DFT results

Formula & Space group & System & Method & Remark & Result \\
\hline
alpha-gallium sesquioxide & R$\bar{3}$c, #167 & Ta replacing Ga (Ta$_{Ga}$) & r²SCAN with HSE06 band edges + a polaron self-interaction correction & spin-orbit coupling matters here, and is left out; less sure for a partly filled d or f shell; the host's gap may be too narrow & charge-state transition level (+2/+1) referenced to the VBM 4.03 eV; charge-state transition level (+2/+1) under the CBM 0.60 eV \\
a-InGaZnO (In:Ga:Zn = 2:1:1) & - & O atom (neighbours Ga at 1.84 Å (which has 3 O), In at 2.13 Å (6 O), In at 2.15 Å (6 O); 3.07 Å from the defect) at an O vacancy (charge 0; the missing O was bonded to 1 In, 1 Ga and 1 Zn; nearest metals Zn at 1.5 Å, Ga at 1.7 Å, In at 2.1 Å, Ga at 2.9 Å and Zn at 3.5 Å) & LAK on r²SCAN geometries & such values missed their lab check; a learned potential made the glass; the sign means little, as η is near 1 & ¹⁷O quadrupole coupling constant (C_Q) -3.36 MHz; quadrupole asymmetry parameter η 0.95 \\